Calculated properties

Task: estimate the DFT-r2SCAN result for La3NiGeS7 in P1.
Answer: E_form -1.76 eV atom⁻¹

Task: estimate the r2SCAN+U ΔSCF, scaled to measurement result for LiBaAl3N4 in I4/m.
Answer: estimated E_abs (Ce³⁺, lowest 4f→5d) 1.96 eV